Computed values

We ran MACE-MPA-0 (machine-learned potential) on InGaN2 (P4/mmm, No. 123) and found that its excess enthalpy over a mechanical mixture of Fm-3m GaN and Fm-3m InN is 81.35 meV per atom.